DFT results

Calculations on Ca3LaTl4 (R-3m) with r2SCAN yield a reflectance (450 nm) of 59 %, a reflectance (550 nm) of 59 %, a reflectance (633 nm) of 64 % and a reflectance (650 nm) of 65 %.
Calculations on Sc2HfGa9 (P4/mmm) with r2SCAN yield a reflectance (450 nm) of 67 %, a reflectance (550 nm) of 65 %, a reflectance (633 nm) of 63 % and a reflectance (650 nm) of 63 %.
With r2SCAN, we obtain for Zr2AgGa2 (P4/mbm) a reflectance (450 nm) of 50 %, a reflectance (550 nm) of 49 %, a reflectance (633 nm) of 51 % and a reflectance (650 nm) of 52 %.
Calculations on La4Mg3Zn (P4/mmm) with r2SCAN yield a reflectance (450 nm) of 59 %, a reflectance (550 nm) of 58 %, a reflectance (633 nm) of 61 % and a reflectance (650 nm) of 61 %.
With r2SCAN, we obtain for Sc2ZrRu (Imm2) a reflectance (450 nm) of 51 %, a reflectance (550 nm) of 50 %, a reflectance (633 nm) of 52 % and a reflectance (650 nm) of 53 %.
With r2SCAN, we obtain for Nb3Mo3B4 (Amm2) a reflectance (450 nm) of 54 %, a reflectance (550 nm) of 55 %, a reflectance (633 nm) of 54 % and a reflectance (650 nm) of 54 %.
Calculations on LaRuPd2Ga4 (R-3m) with r2SCAN yield a reflectance (450 nm) of 47 %, a reflectance (550 nm) of 50 %, a reflectance (633 nm) of 49 % and a reflectance (650 nm) of 49 %.
Calculations on PdPt (I41/amd) with r2SCAN yield a reflectance (450 nm) of 67 %, a reflectance (550 nm) of 73 %, a reflectance (633 nm) of 76 % and a reflectance (650 nm) of 76 %.
Calculations on calcium diantimonide (Cmcm) with r²SCAN+rVV10 yield a reflectance (450 nm) of 46 %, a reflectance (550 nm) of 53 %, a reflectance (633 nm) of 61 % and a reflectance (650 nm) of 63 %.
Calculations on Mg3Al (Pm-3m) with r2SCAN yield a reflectance (450 nm) of 86 %, a reflectance (550 nm) of 85 %, a reflectance (633 nm) of 82 % and a reflectance (650 nm) of 82 %.
Calculations on Ti2CTe (P63/mmc) with r2SCAN yield a reflectance (450 nm) of 41 %, a reflectance (550 nm) of 43 %, a reflectance (633 nm) of 43 % and a reflectance (650 nm) of 44 %.
Calculations on Pt4Cu3 (R3) with r2SCAN yield a reflectance (450 nm) of 63 %, a reflectance (550 nm) of 68 %, a reflectance (633 nm) of 71 % and a reflectance (650 nm) of 71 %.
With r2SCAN, we obtain for Hf2ZrSn (Cmcm) a reflectance (450 nm) of 50 %, a reflectance (550 nm) of 50 %, a reflectance (633 nm) of 52 % and a reflectance (650 nm) of 52 %.
Calculations on Hf2ReRh (Fm-3m) with r2SCAN yield a reflectance (450 nm) of 43 %, a reflectance (550 nm) of 53 %, a reflectance (633 nm) of 58 % and a reflectance (650 nm) of 59 %.
With r²SCAN+rVV10, we obtain for SrGa2As2 (R-3m) a reflectance (450 nm) of 42 %, a reflectance (550 nm) of 41 %, a reflectance (633 nm) of 38 % and a reflectance (650 nm) of 38 %.
Calculations on Sc5Rh2 (C2/c) with r2SCAN yield a reflectance (450 nm) of 42 %, a reflectance (550 nm) of 49 %, a reflectance (633 nm) of 53 % and a reflectance (650 nm) of 53 %.
With r2SCAN, we obtain for Ca2CuAuAs2 (P-6m2) a reflectance (450 nm) of 47 %, a reflectance (550 nm) of 49 %, a reflectance (633 nm) of 48 % and a reflectance (650 nm) of 46 %.
With r²SCAN+rVV10, we obtain for Ca2InBi2 (P63/mmc) a reflectance (450 nm) of 42 %, a reflectance (550 nm) of 45 %, a reflectance (633 nm) of 53 % and a reflectance (650 nm) of 54 %.
With r2SCAN, we obtain for La3Au4In4 (Immm) a reflectance (450 nm) of 56 %, a reflectance (550 nm) of 56 %, a reflectance (633 nm) of 54 % and a reflectance (650 nm) of 54 %.
Calculations on Sr2Rh3Ga5 (Ibam) with r2SCAN yield a reflectance (450 nm) of 49 %, a reflectance (550 nm) of 55 %, a reflectance (633 nm) of 60 % and a reflectance (650 nm) of 61 %.
Calculations on NbPdAuZn (P4mm) with r2SCAN yield a reflectance (450 nm) of 42 %, a reflectance (550 nm) of 57 %, a reflectance (633 nm) of 64 % and a reflectance (650 nm) of 66 %.
With r2SCAN, we obtain for Ba2Pd2Sn (Immm) a reflectance (450 nm) of 47 %, a reflectance (550 nm) of 49 %, a reflectance (633 nm) of 45 % and a reflectance (650 nm) of 45 %.
With r2SCAN, we obtain for Cu4AgZn2 (Immm) a reflectance (450 nm) of 55 %, a reflectance (550 nm) of 69 %, a reflectance (633 nm) of 78 % and a reflectance (650 nm) of 80 %.
With r2SCAN, we obtain for NaGeTeO5 (C2/c) a reflectance (450 nm) of 12 %, a reflectance (550 nm) of 8 %, a reflectance (633 nm) of 7 % and a reflectance (650 nm) of 7 %.